DFT results

## HfO2(001) (monoclinic, clean surface), surface O atom (bonded to 2 Hf, and to Si of the adsorbate; 0.3 Å above the adsorbate-free surface's top heavy atom) beside reacted SiCl4 (split into Cl3Si (on Hf and O) and Cl (on Hf)), adsorption density 0.95 nm⁻²
r²SCAN+rVV10 results
remark: the surface is metastable, as it has a lower form; includes a rearrangement of the slab; other products may be lower
shortest O–Hf bond length: 2.15 Å
largest bonded O–Hf distance: 2.30 Å
length of the O-Si bond to the adsorbed species: 1.60 Å